Compound; Space group; Theory; Result
Y2Ag3MgSe6; C2/m, no. 12; r2SCAN; volume 24 Å³/atom
Sr2Pd4CuGa3; P-4m2, no. 115; r2SCAN; "distance between the nearest palladium and gallium atoms 2.51 Å; distance between the nearest palladium and copper atoms 2.55 Å; distance between the nearest strontium and palladium atoms 3.33 Å"
LiRhSn4; I4/mcm, no. 140; r2SCAN; "interband part of Im ε(ω) at a photon energy of 0.5 eV 37; interband part of Im ε(ω) at a photon energy of 0.75 eV 28; interband part of Im ε(ω) at a photon energy of 1 eV 37; interband part of Im ε(ω) at a photon energy of 1.25 eV 55; interband part of Im ε(ω) at a photon energy of 1.5 eV 46; interband part of Im ε(ω) at a photon energy of 2 eV 26"
ScHfZr2P4; P2/m; r2SCAN; "Sc 3d projected DOS at the Fermi level (states/eV per Sc atom) 0.37; Hf 5d projected DOS at the Fermi level (states/eV per Hf atom) 0.52; Zr 4d projected DOS at the Fermi level (states/eV per Zr atom) 0.79; P 3p projected DOS at the Fermi level (states/eV per P atom) 0.11"
delafossite copper gallium oxide; R-3m, no. 166; r2SCAN; me* 0.50 m_0
ZrFe4Cu; F-43m; r2SCAN+SOC; "Zr orbital moment for magnetization along the a axis -0.015 μB; Fe orbital moment for magnetization along the a axis 0.036 μB; Cu orbital moment for magnetization along the a axis 0.014 μB"
Ag4Te2Se; C2/m; r2SCAN; "ε1 at 633 nm 5.4; dielectric loss factor ε″ at 633 nm wavelength 11"
Y4PTe2Se; P2/m, no. 10; r2SCAN+rVV10; "elastic stiffness C44 62.4 GPa; elastic stiffness C55 60.4 GPa; elastic stiffness C66 48.9 GPa; elastic stiffness C15 -22.8 GPa; elastic stiffness C25 23.2 GPa; elastic stiffness C35 -0.2 GPa"